Simulation summary

Task: estimate the B2GP-PLYP-D3(BJ)//ωB97X-D3(BJ) result for dissociative electron attachment to gas-phase TaO2I yielding I⁻ and TaO2 (remark: not checked against measurements).
Answer: minimum energy thermochemically required for the reaction at 0 K 0.38 eV

Q: What does ωB97M-V//ωB97X-D3(BJ) give for the gas-phase dissociative electron attachment e⁻ + InMePh → InMe⁻ + Ph (remark: not checked against measurements)?
A: The minimum energy thermochemically required for the reaction at 0 K is 1.45 eV.